First-principles data

r2SCAN+D3(BJ) predicts that the Cd_Zn defect (site 2 of 3) in Zn4PdPt3Ca2 in #115 (1 in 16) has a DOS near EF (about ±0.4 eV) of 0.302 states/eV per atom.